compound, case, theory, remark, result
tetragonal ZrO2 (P42/nmc) whose cation sites are 3.12% Gd and 3.12% Sc and whose O sites are 1.56% vacant for charge compensation, "stress-free, one quasi-random Zr30GdScO63 cell", r2SCAN+rVV10, -, average Z*_Born(Gd) 4.06 e; average Z*_Born(Zr) 5.43 e; average Z*_Born(Sc) 3.92 e; average Z*_Born(O) -2.71 e
charge-compensated Gd-doped tetragonal HfO2 (P42/nmc) with Gd on 6.25% of cation sites and vacancies on 1.56% of O sites, "clamped to the polar phase's (111) plane at -2% biaxial strain, in its own lowest orientation, one quasi-random Hf30Gd2O63 cell", r2SCAN+rVV10, "the tetragonal cell is distorted, and is tetragonal only on average", average Z*_Born(Gd) 4.03 e; average Z*_Born(Hf) 5.15 e; average Z*_Born(O) -2.58 e
tetragonal HfO2 (P42/nmc) whose cation sites are 12.5% Gd and 6.25% Ce and whose O sites are 3.12% vacant for charge compensation, "stress-free, one quasi-random Hf26Gd4Ce2O62 cell", r2SCAN+rVV10, "the tetragonal cell is distorted, and is tetragonal only on average", average Z*_Born(Gd) 4.05 e; average Z*_Born(Hf) 5.23 e; average Z*_Born(Ce) 5.31 e; average Z*_Born(O) -2.62 e
tetragonal (P42/nmc) HfO2 with Gd on 12.5% of the cation sites and Nb on 12.5% of the cation sites, "stress-free, one quasi-random Hf24Gd4Nb4O64 cell", r2SCAN+rVV10, "the tetragonal cell is distorted, and is tetragonal only on average", average Z*_Born(Gd) 4.09 e; average Z*_Born(Hf) 5.31 e; average Z*_Born(Nb) 5.93 e; average Z*_Born(O) -2.62 e
"polar orthorhombic (Pca21) Hf0.5Zr0.5O2 with Gd on 3.12% of the cation sites, Sc on 3.12% of the cation sites and compensating vacancies on 1.56% of the O sites", "stress-free, one quasi-random Hf15Zr15GdScO63 cell", r2SCAN+rVV10, -, average Z*_Born(Gd) 3.99 e; average Z*_Born(Hf) 5.22 e; average Z*_Born(Zr) 5.31 e; average Z*_Born(Sc) 4.03 e; average Z*_Born(O) -2.63 e
"Hf0.5Zr0.5O2 in the polar orthorhombic Pca2_1 structure with Gd replacing 6.25% and Ga replacing 6.25% of the cations, charge-balanced by vacancies on 3.12% of the O sites", "stress-free, one quasi-random Hf14Zr14Gd2Ga2O62 cell", r2SCAN+rVV10, -, average Z*_Born(Gd) 4.04 e; average Z*_Born(Hf) 5.17 e; average Z*_Born(Zr) 5.28 e; average Z*_Born(Ga) 3.48 e; average Z*_Born(O) -2.60 e
"Gd- and F-doped o-ZrO2 (Pca2₁), Gd on 6.25% of cation sites and F on 3.12% of anion sites", "stress-free, one quasi-random Zr30Gd2O62F2 cell", r2SCAN+rVV10, -, average Z*_Born(Gd) 4.07 e; average Z*_Born(Zr) 5.34 e; average Z*_Born(O) -2.67 e; average Z*_Born(F) -1.56 e
"tetragonal (P42/nmc) ZrO2 with Gd on 3.12% of the cation sites, Ga on 3.12% of the cation sites and compensating vacancies on 1.56% of the O sites", "stress-free, one quasi-random Zr30GdGaO63 cell", r2SCAN+rVV10, -, average Z*_Born(Gd) 4.07 e; average Z*_Born(Zr) 5.40 e; average Z*_Born(Ga) 3.29 e; average Z*_Born(O) -2.69 e
charge-compensated Gd-doped tetragonal Hf0.5Zr0.5O2 (P42/nmc) with Gd on 12.5% of cation sites and vacancies on 3.12% of O sites, "clamped to the polar phase's (001) plane at +2% biaxial strain, in its own lowest orientation, one quasi-random Hf14Zr14Gd4O62 cell", r2SCAN+rVV10, "the tetragonal cell is distorted, and is tetragonal only on average", average Z*_Born(Gd) 3.96 e; average Z*_Born(Hf) 5.18 e; average Z*_Born(Zr) 5.28 e; average Z*_Born(O) -2.62 e
"ZrO2 in the polar orthorhombic Pca2_1 structure with Gd replacing 6.25% and Ce replacing 3.12% of the cations, charge-balanced by vacancies on 1.56% of the O sites", "stress-free, one quasi-random Zr29Gd2CeO63 cell", r2SCAN+rVV10, -, average Z*_Born(Gd) 4.08 e; average Z*_Born(Zr) 5.36 e; average Z*_Born(Ce) 5.31 e; average Z*_Born(O) -2.68 e
tetragonal ZrO2 (P42/nmc) whose cation sites are 6.25% Gd and 6.25% Ga and whose O sites are 3.12% vacant for charge compensation, "stress-free, one quasi-random Zr28Gd2Ga2O62 cell", r2SCAN+rVV10, -, average Z*_Born(Gd) 4.05 e; average Z*_Born(Zr) 5.36 e; average Z*_Born(Ga) 3.27 e; average Z*_Born(O) -2.66 e
"Gd,Sc-codoped m-HfO2 (P21/c), 6.25% Gd and 6.25% Sc per cation site, compensating V_O on 3.12% of O sites", "stress-free, one quasi-random Hf28Gd2Sc2O62 cell", r2SCAN+rVV10, -, average Z*_Born(Gd) 3.98 e; average Z*_Born(Hf) 5.07 e; average Z*_Born(Sc) 3.86 e; average Z*_Born(O) -2.54 e